- NiLaO6At (space group P312), neutral La self-interstitial (La_i), 27-atom cell: PBEsol+SOC total magnetization of the cell 2.998 μB, largest local magnetic moment (spin contribution) 0.706 μB, largest orbital moment magnitude on any atom 0.074 μB